Calculated properties

Crystal  Symmetry  Case  Method  Result
CsHS  P21/m  -  HSE06 hybrid DFT  computed minimum direct band gap 4.239 eV
rhombohedral Cu$_{2}$MoBr$_{6}$  R$\bar{3}$  -1.2% biaxial strain in the (0001) plane  HSE06+D3(BJ)  maximum atom-resolved spin moment 1.667 μB; strain energy per atom 1.788 meV per atom; average in-plane normal stress (+ tensile, − compressive) -1.007 GPa